Al<sub>3</sub>AuSc<sub>2</sub> [#166] | r2SCAN | formation energy per atom -0.7 eV atom⁻¹
ZnAgAsO<sub>4</sub> [#82] | r2SCAN | formation energy per atom -1.2 eV atom⁻¹
Rh<sub>5</sub>Mo [#189] | r2SCAN | formation energy per atom -0.2 eV atom⁻¹
ordered Zr<sub>0.5</sub>Ti<sub>0.5</sub>Si [#31] | LDA (remark: doubtful: it includes the strain energy of another functional's geometry) | formation energy per atom -0.9 eV atom⁻¹
ZrCrN [P4/nmm] | SCAN | formation energy per atom -1.2 eV atom⁻¹
CaLaRh2 [P4/mmm] | PBEsol | formation energy per atom -0.4 eV atom⁻¹
ordered Zr<sub>0.25</sub>Ti<sub>0.75</sub>F<sub>2</sub> [#160] | PET-MAD-S 1.6+D3(BJ) (machine-learned potential) | formation energy per atom -3.1 eV atom⁻¹
YPd4Ag [F-43m] | PBEsol | formation energy per atom -0.5 eV atom⁻¹
SnHgAu<sub>2</sub>S<sub>3</sub>Te [#8] | HSE06 (remark: doubtful: it includes the strain energy of another functional's geometry) | formation energy per atom -0.1 eV atom⁻¹
LaAg2Al2 [I4/mmm] | r2SCAN | formation energy per atom -0.4 eV atom⁻¹
ZnHg<sub>2</sub>CdTe<sub>4</sub> [#115] | HSE06 | formation energy per atom -0.4 eV atom⁻¹
BeBaSbH [#156] | PET-OMAD-S (machine-learned potential) | formation energy per atom -0.6 eV atom⁻¹